First-principles data

Compound	System	Functional	Remark	Result
amorphous InGaZnO₄ quenched at 270 K/ps	O atom (bonded to 1 In, 2 Ga and 1 Zn at 1.85 to 2.17 Å), quenched, defect-free, sample ID 3	r2SCAN meta-GGA	such values missed their lab check; a learned potential made the glass	quadrupole coupling C_Q of ¹⁷O 1.96 MHz; field-gradient asymmetry η 0.74
dehydrated a-SiO₂ surface carrying free OH groups (1.4 per nm²) alongside strained, exposed Si atoms	surface Si atom (bonded to 4 O, and to N of the adsorbate; 1.4 Å below the adsorbate-free surface's top heavy atom) beside intact adsorbed SiMe3(NEt2), 0.69 nm⁻² coverage	r2SCAN on r2SCAN+rVV10 geometries	one small patch, and a learned potential made the glass; the surface is metastable, as it has a lower form	Bader charge of Si (ground state) 3.19 e; Bader charge of Si (with the core hole, counting its charge) 3.18 e